Compound	Case	Theory	Remark	Energy relative to 3 perovskite BaZrO3 + 1 rock-salt BaO [meV per formula unit]
Ruddlesden-Popper phase Ba4Zr3O10	fully optimized at 0 GPa	r2SCAN+rVV10	not checked against measurements	-178.7